First-principles data

Boltzmann equation in r²SCAN+U predicts that Ni1 O7 Si2 Ti1 in P1 (temperature: 300) (remark: without scattering by spins) has an average lattice thermal conductivity at 300 K from the Boltzmann transport equation with r2SCAN+U of 5.61 W m-1 K-1, a smallest principal value of the r2SCAN+U lattice thermal conductivity tensor at 300 K of 4.90 W m-1 K-1 and a lattice thermal conductivity anisotropy κ_max/κ_min at 300 K (r2SCAN+U, BTE) of 1.28. hybrid DFT (HSE06) predicts that Mn2 N4 W1 Zn1 in Pmn21 has a calculated E_g^dir of 3.11 eV, a D_calc of 6.72 g cm⁻³ and a formation energy ΔE_cp relative to the most competing phases of -53 meV per atom. DFT (r2SCAN) gives the (100) face of Be1 S3 Si1 in P42/mnm a surface energy per unit area of 0.30 J/m^2. DFT (r2SCAN) predicts that Ga3 La2 O9 Y1 in P3c1 has a calculated E_g^dir of 4.67 eV.